Mg$_\text{Li}$ in Li$_{3}$TlTiS$_{4}$ (space group P-43m, No. 215) was studied in r2SCAN+rVV10 with HSE06 band edges (remark: further charges may be stable), where its number of unpaired electrons per defect of charge -1 equals 2.
V$_\text{O}$ in CrO$_{3}$ (chromic anhydride) (space group Ama2, No. 40) (Wyckoff 4b, (x, y, z) = (0.25, 0.28, 0.13)) was studied in r2SCAN+rVV10 with HSE06 band edges (remark: further charges may be stable), where its number of unpaired electrons per defect of charge +2 equals 0.00, its number of unpaired electrons per defect of charge +1 equals 1 and its number of unpaired electrons per defect of charge 0 equals 2.
Ni on W's site in WMoO6 (space group Amm2) was studied in r2SCAN with HSE06 band edges, where its number of unpaired electrons per defect of charge 0 equals 2.
Within r2SCAN with HSE06 band edges, Ag$_\text{Te}$ in Ag$_{2}$TeO$_{3}$ (silver(I) tellurite) (space group P2$_{1}$/c, No. 14) is found to have a number of unpaired electrons per defect of charge -1 of 2.